DFT results

* intermediate of the gas-phase ligand exchange Ru(EtCp)(dmpd) + AlH3 → RuH(dmpd) + AlH2(EtCp), singlet, with both the old and the new bonds; dmpd: 2,4-dimethylpentadienyl: PBE0-D3(BJ)//ωB97X-D3(BJ) (remark: not checked against measurements) ΔH(298 K) relative to separated reactants -64.2 kJ mol⁻¹
* complex formed between Zn(CH3)2 and OH prior to the gas-phase abstraction yielding Zn(CH2)(CH3) and H2O, S = 1/2: ωB97M-V//ωB97X-D3(BJ) (remark: not checked against measurements) ΔH(298 K) relative to separated reactants -128.7 kJ mol⁻¹
* reactant complex of the gas-phase insertion Si(CH3)3(N(CH3)2) + SiCl2 → CH3N(CH3)Si(CH3)2SiCl2CH3, singlet state: PBE0-D3(BJ)//ωB97X-D3(BJ) (remark: not checked against measurements) ΔH(298 K) relative to separated reactants -103.9 kJ mol⁻¹
* product complex of the gas-phase reaction HN(CH3)2 + Si(OH)3(Si(OH)3) → SiH(OH)3 + Si(OH)3(N(CH3)2), singlet; second reactant: a molecular model of an oxygen vacancy, which is an Si-Si bond; surface modeled: silica: r2SCAN-D4//ωB97X-D3(BJ) (remark: not checked against measurements) ΔH(298 K) relative to separated reactants -141.5 kJ mol⁻¹
* product complex of the gas-phase ligand exchange Cu(acac)2 + AlCl3 → Cu(acac)Cl + Al(acac)Cl2, doublet; acac: acetylacetonate: PW6B95-D3(BJ)//ωB97X-D3(BJ) (remark: not checked against measurements) ΔH(298 K) relative to separated reactants -183.1 kJ mol⁻¹
* the product complex of the gas-phase ligand exchange RhCl3 + AlH(CH3)2 → RhHCl2 + Al(CH3)2Cl, singlet: PBE0-D3(BJ)//ωB97X-D3(BJ) (remark: not checked against measurements; a ground state's spin is unsure) ΔH(298 K) relative to separated reactants -409.2 kJ mol⁻¹
* intermediate along the protonolysis pathway MoO2I2(g) + N2H4(g) → MoO2(NH2NH)I(g) + HI(g), singlet state, with the old H-N and the new Mo-N as its only reacting bonds: ωB97M-V//ωB97X-D3(BJ) (remark: not checked against measurements) ΔH(298 K) relative to separated reactants -5.8 kJ mol⁻¹
* pre-reaction complex of the gas-phase oxidative addition Ni(PF3)3 + NH3 → NiH(NH2)(PF3)3, singlet state: r2SCAN-D4//ωB97X-D3(BJ) (remark: not checked against measurements) ΔH(298 K) relative to separated reactants -113.2 kJ mol⁻¹
* initial complex formed by NiCl2 and Si2H6 en route to Ni(SiH3)Cl and SiH3Cl via gas-phase silylation, on the triplet surface: PW6B95-D3(BJ)//ωB97X-D3(BJ) (remark: not checked against measurements) ΔH(298 K) relative to separated reactants -39.8 kJ mol⁻¹
* product complex for the gas-phase ligand-exchange reaction Hf(CH3O)4 + Al(CH3)3 → Hf(CH3O)3(CH3) + Al(CH3O)(CH3)2, singlet state: r2SCAN-D4//ωB97X-D3(BJ) (remark: not checked against measurements) ΔH(298 K) relative to separated reactants -178.5 kJ mol⁻¹
* reactant complex of the gas-phase reaction Ru(dmbd)(CO)2 + C6H5OH → RuH(OC6H5)(dmbd)(CO)2, singlet; second reactant: a molecular model of a phenolic hydroxyl; surface modeled: an oxidised carbon mask, or a resist; dmbd: 2,3-dimethylbutadiene: PBE0-D3(BJ)//ωB97X-D3(BJ) (remark: not checked against measurements) ΔH(298 K) relative to separated reactants -69.9 kJ mol⁻¹
* prereaction complex for the insertion MoCl5(g) + SiH2(g) → Mo(SiH2Cl)Cl4(g), S = 1/2: PBE0-D3(BJ)//ωB97X-D3(BJ) (remark: not checked against measurements) ΔH(298 K) relative to separated reactants -146.0 kJ mol⁻¹